crystal & space group & theory & shear modulus [GPa] & Young's modulus [GPa] & Poisson ratio & density [g/cm³] & hydrostatic bulk modulus [GPa] & universal anisotropy index \\
\hline
As1 P3 & Pm & r²SCAN+rVV10 & 39.6 & 93.2 & 0.18 & 3.90 & 32.6 & 5.5 \\